According to EAM (force field), a (100)-oriented PtCuAl4 surface (I422) (12.2 Å thick film) has a surface energy of 1.25 J/m2.
According to HSE06 hybrid DFT, the (001) surface of anhydrite (CaSO4) (Cmcm) (10.5 Å thick film) has a calculated smallest direct gap of 7.806 eV.